First-principles data

diamond cubic Si, substitutional Bi dopant neighboring a substitutional S dopant (Bi(Si)–S(Si)), charge 0, spin 1/2, about Cs symmetry, nucleus: Si with 4 Si at 2.36 to 2.37 Å, 5.87 Å from the atom with the most spin, mean of 2 alike by DFT-HSE06 (remark: probably depends on the cell's size; the isotropic part lacks core polarization) -> ²⁹Si a_iso -20.5 MHz, A_dip(²⁹Si) (A∥ = A_iso + 2A_dip) -0.47 MHz
amorphous In-Zn oxide (In:Zn = 1:3), Zn atom (bonded to 4 O; 3.51 Å from the defect) at an O vacancy holding one H (charge -1; as H on metal; the missing O was bonded to 1 In and 3 Zn; nearest metals Zn at 1.9 Å, Zn at 2.1 Å, Zn at 2.1 Å, In at 2.2 Å and Zn at 3.1 Å) by LAK on r²SCAN geometries (remark: such values missed their lab check; a learned potential made the glass; it may ionize in a larger cell; metals trap two of the electrons, and in HSE06 such forms are almost never as stable as charge +1) -> ⁶⁷Zn quadrupolar coupling constant C_Q 18.4 MHz
C (Fd-3m), interstitial As, in the lowest form on its migration path by DFT-PBEsol (remark: a rival form or path lies close; the same calculation in r2SCAN missed its lab check) -> lowest principal value of the defect elastic dipole, q = -1, Fermi energy at the valence-band maximum (expansion positive) 41.8 eV, middle eigenvalue of the elastic dipole tensor, charge state -1, EF at the valence band maximum (positive for lattice expansion) 52.1 eV, P_max(q = -1, EF = E_VBM), largest eigenvalue of the elastic dipole tensor (positive = expansion) 93.8 eV
Ta2AlC (P63/mmc, hexagonal), vacancy-mediated Fe diffusion, occupying the Al lattice site, associated with a missing Al atom by PBEsol on r²SCAN geometries (remark: the same calculation in r2SCAN missed its lab check; diffusion in real samples may be far faster) -> Q with thermal equilibrium vacancies (relative to bulk Al) 3.92 eV